DFT results

C4N5Se3 (space group P-1), -2% biaxial strain in the (001) plane
functional: r2SCAN+D3(BJ)
remark: doubtful: the average over energy may be far from the value at the Fermi level itself, and can even change the other way
density of states within about 0.4 eV of the Fermi level: 0.178 states/eV per atom

Al<sub>6</sub>TiNi<sub>3</sub>Pt<sub>2</sub> (space group Amm2), +2.25% uniaxial deformation along [100]
functional: LDA
remark: doubtful: the average over energy may be far from the value at the Fermi level itself, and can even change the other way
density of states within about 0.4 eV of the Fermi level: 0.474 states/eV per atom

NiVSi (space group Pnma), -1% biaxial strain parallel to (010)
functional: BLYP
density of states within about 0.4 eV of the Fermi level: 0.800 states/eV per atom

Al<sub>4</sub>Co<sub>4</sub>TaTi<sub>3</sub> (space group Pmm2), +1% biaxial strain in (001), no Poisson relaxation
functional: PBEsol
density of states within about 0.4 eV of the Fermi level: 1.037 states/eV per atom
energy relative to the unstrained cell: 3.029 meV/atom
mean in-plane stress, positive in tension: 3.403 GPa